Simulation summary

Crystal; Symmetry; Theory; Calculated least direct gap [eV]
AgVO₃ (silver metavanadate); No. 161; HSE06; 2.85